Simulation summary

cubic ZrPtZn2 (space group Fm-3m) by DFT-r2SCAN → atomic volume 15.6 Å³/atom